DFT results

formula	space group	system	method	remark	substitutional energy [eV]
Cr23C6	Fm-3m	Si substituting for C, 1 in 6	SevenNet-0 (machine-learned potential)	-	1.40
WMoRu5Co	Amm2	Ga substituting for Co, 1 in 4	GGA-PBEsol	-	-0.33
TaNbAsP	Cc	Ge substituting for As (site 1 of 2), 1 in 8	DFT-LDA	doubtful: it includes the strain energy of another functional's geometry	0.92
PdNF	P-1	Cl substituting for F, 1 in 12	HSE	doubtful: it includes the strain energy of another functional's geometry	1.33
MnPS3	C2/m	Co substituting for Mn, 1 in 6	rev-vdW-DF2	-	1.04
In4BSb5	Cm	indium-site gallium (Ga(In)) (site 1 of 2), 1/12 substitution	GGA-PBEsol	-	-0.10
TiW7	Im-3m	Hf substituting for Ti, 1 in 4	vdW-DF-cx	doubtful: it includes the strain energy of another functional's geometry	0.57
Y2PdCuAl4	Amm2	copper-site gold (Au(Cu)), 1/4 substitution	GGA-PBEsol	-	-0.98
TlCuS	P4/nmm	Zn substituting for Cu, 1 in 8	rVV10	-	-0.24
YSc2Al3N6	P-3m1	nitrogen-site phosphorus (P(N)) (next to 6 Al), 1/24 substitution	HSE	doubtful: it includes the strain energy of another functional's geometry	3.62
AgIn2AsS2	I-4m2	arsenic-site selenium (Se(As)), 1/5 substitution	PBEsol+D3(BJ)	doubtful: it includes the strain energy of another functional's geometry	-0.05
Ag2Ga2SSe3	C2	Al substituting for Ga, 1 in 8	GGA-PBEsol	-	-0.71
Mg5ZnO6	P-3m1	zinc-site mercury (Hg(Zn)), 1/4 substitution	HSE	-	4.09
SrNiCuZn	R3m	nickel-site cobalt (Co(Ni)), 1/8 substitution	r2SCAN+rVV10	doubtful: it includes the strain energy of another functional's geometry	1.02
LiAuP2	Cc	gold-site palladium (Pd(Au)), 1/10 substitution	r2SCAN+SOC	doubtful: it includes the strain energy of another functional's geometry	0.42
Pd2AuBi	Fm-3m	Si substituting for Bi, 1 in 8	r2SCAN+SOC	doubtful	-0.84
LiRhF6	R-3	Ir substituting for Rh, 1 in 4	r²SCAN	doubtful: two programs disagree under PBEsol	-0.52
Sn2GeSeTe2	P3m1	Bi substituting for Se (next to 6 Sn), 1 in 6	r2SCAN+SOC	doubtful: it includes the strain energy of another functional's geometry	1.37
ZrTiTe3	P-1	tellurium-site bromine (Br(Te)) (4-fold site), 1/18 substitution	r2SCAN+SOC	doubtful: it includes the strain energy of another functional's geometry	0.00
La3ZnN	R-3c	nitrogen-site boron (B(N)), 1/6 substitution	GGA-PBEsol	-	4.21
Ga2S2Te	I4_1md	tellurium-site iodine (I(Te)), 1/6 substitution	DFT-LDA	doubtful: it includes the strain energy of another functional's geometry	0.66
Cu17In2	R-3m	Li substituting for Cu (14-fold site), 1 in 34	r²SCAN	-	-0.46
Hf2CuAs4	P-4m2	copper-site nickel (Ni(Cu)), 1/4 substitution	r2SCAN+rVV10	doubtful: it includes the strain energy of another functional's geometry	-0.46
Ba4PdP2	I-42d	palladium-site iridium (Ir(Pd)), 1/4 substitution	r²SCAN	doubtful	1.92